## rock-salt TiN, uniaxially strained by +2% along [001]
PW91 results
remark: without LO-TO splitting
highest phonon wavenumber at q = 0 (without LO–TO splitting): 512 cm-1

## ordered InP₀.₆As₀.₄ [No. 8], uniaxially strained by -1% along [001]
PET-OMAD-S (machine-learned potential) results
atomic volume: 26 Å³ per atom